Within hybrid DFT (HSE06), Cs3CdTe3 (space group C2/m) is found to have a theoretical band gap of 1.70 eV.